First-principles data

Crystal & Symmetry & measured & Theory & E$_{form}$ [eV atom⁻¹] \\
\hline
CrH$_3$ & R$\bar{3}$c, #167 & - & r2SCAN+rVV10 & 0.09 \\
scheelite-type YAsO4 & I41/a & - & DFT (r2SCAN) & -2.61 \\
Sc$_3$FeO$_6$ & P$\bar{6}$m2, #187 & - & r2SCAN+U & -3.25 \\
Ni$_2$CoTiSb$_4$ & R$\bar{3}$m, #166 & - & r2SCAN+rVV10 & -0.33 \\
AlCu & C2/m, #12 & AlCu (η2, C2/m): formation enthalpy = -39.9 kJ/mol & DFT (r2SCAN) & -0.12 \\
MnAl2Sn & Cmcm & - & DFT (r2SCAN) & -0.06 \\
Co3Ni3C & P31m & - & DFT-PBEsol & 0.11 \\
BaCu4N2 & C2/m & - & DFT (r2SCAN) & -0.18 \\